Simulation summary

Task: estimate the r2SCAN+rVV10 result for an unsupported (101) nanosheet comprising 8 cationic layers of orthorhombic Pca21-HfO$_{2}$ (P ∥ c, OH⁻(ads) on the P+ face and H⁺(ads) on the P− face, 1 of each per 36 Å² cell) (remark: not checked against measurements).
Answer: average Bader charge on the cations of cation plane 7, counting from the surface with positive polarization charge 2.66 e and average Bader charge on the cations of cation plane 8, counting from the surface with positive polarization charge 2.60 e

Q: What does r2SCAN+rVV10 give for an unsupported 12-cation-layer Hf$_{0.5}$Zr$_{0.5}$O$_{2}$ (010) slab cleaved from the monoclinic P21/c phase (alternately stacked hafnium and zirconium planes, uncoated) (remark: not checked against measurements)?
A: The layer-averaged cation Bader charge (cation layer 7, numbered from the side with the higher vacuum level) is 2.66 e, the layer-averaged cation Bader charge (cation layer 8, numbered from the side with the higher vacuum level) is 2.66 e, the layer-averaged cation Bader charge (cation layer 9, numbered from the side with the higher vacuum level) is 2.66 e, the layer-averaged cation Bader charge (cation layer 10, numbered from the side with the higher vacuum level) is 2.66 e, the layer-averaged cation Bader charge (cation layer 11, numbered from the side with the higher vacuum level) is 2.65 e and the layer-averaged cation Bader charge (cation layer 12, numbered from the side with the higher vacuum level) is 2.62 e.

Task: estimate the r2SCAN+rVV10 result for an unsupported (011) nanosheet comprising 7 cationic layers of orthorhombic Pca21-ZrO$_{2}$ (uncapped clean surfaces, c-axis polar) (remark: not checked against measurements; it may have no barrier to the lower form; only metastable).
Answer: average Bader charge on the cations of cation plane 7, counting from the surface with positive polarization charge 2.62 e